Computed values

[r²SCAN with spin–orbit coupling] Pd2 Y3 (R-3), relaxed using the r2SCAN functional (remark: a lower, magnetic state may exist): product of bulk resistivity and electron mean free path for current along a, with constant mean free path = 32.7 ×10⁻¹⁶ Ω m², ρ₀λ product along c (constant mean free path approximation) = 22.5 ×10⁻¹⁶ Ω m², ratio λ/⟨σ⟩ of mean free path to direction-averaged conductivity (constant λ) = 28.4 ×10⁻¹⁶ Ω m²
[r²SCAN on HSE06 geometries] corundum (Al₂O₃), point defect N_O, charge 0, spin 1/2, about C2 symmetry, nucleus: Al with 6 O at 1.85 to 2.02 Å, 4.69 Å from the atom with the most spin, mean of 2 alike: ²⁷Al C_Q = 2.53 MHz, N↑ − N↓ in the atom's Voronoi cell = 0.003 electrons
[PBE0-D3(BJ)/SMD//B3LYP-D4 with no outer waters] the aqueous equilibrium [Zr(OH)4(H2O)2] + C2H4O2 ⇌ [Zr(C2H3O2)(OH)3(H2O)2] + H2O, ligand, in any protonation state: acetate (remark: not checked against measurements, and ωB97M-V/SMD's mean absolute error on binding constants is 8.1 log units): log K_eq at 25 °C = 5.5
[LC-ωPBE] a Ge dangling bond (backed by three O) near the interface of GeO2 on Ge(001), 3.7 Å into the amorphous GeO2 from interface 2, total charge 0, reaction: Ge• + H2 → Ge-H + H (remark: one path at one site in one model; not checked against measurements): E_TS − E_IS = 1.12 eV, E_a,rev = 0.26 eV, ΔE = E_final − E_initial = 0.86 eV
[LDA + Kubo-Greenwood on PBEsol geometries] Al (Fm-3m), H atoms randomly occupying interstitial sites, 2.9 defects per 100 lattice sites, static lattice, directionally averaged (remark: not checked against measurements): residual resistivity ρ_0 = 2.2 μΩ-cm, concentration-normalised residual resistivity of the defects = 0.76 μΩ cm per % of sites
[DFT-r2SCAN] Si (Fd-3m), periodically ordered alloy containing 1 C_Si per 32 Si lattice sites, charge-neutral Si₃₁C cell with I-43m symmetry, sheared on the (111) plane in the [11-2] direction, remaining stresses relaxed to zero (remark: not checked against measurements; earlier instabilities weren't tested): theoretical shear strength at the first true-stress peak = 9.24 GPa, shear strain (engineering) at peak stress = 31.5 %, ideal shear strength change (τ_alloy − τ_host)/τ_host = -2.3 %
[B2GP-PLYP-D3(BJ)//ωB97X-D3(BJ)] the gas-phase ion-pair formation e⁻ + SiH(NHMe) → SiH⁻ + NHMe⁺ (rearranged) + e⁻ (remark: not checked against measurements): thermochemical threshold at 0 K = 9.10 eV
[ωB97M-V//r²SCAN+rVV10] α-cristobalite SiO₂(101) terminated by 4.9 non-geminal single silanol groups per nm², reaction O-H* + O-BCl2* → (O)2BCl* + HCl (later ligand exchange; following O-H* + BCl3 → O-BCl2* + HCl; the grafted B is bonded to one O of the surface), 1.63 nm² supercell (remark: not checked against measurements): energy change of reaction, final state = separated products = 0.46 eV, E_rxn, adsorbed final state, no desorption = 0.11 eV, desorption energy of the gaseous product = 0.35 eV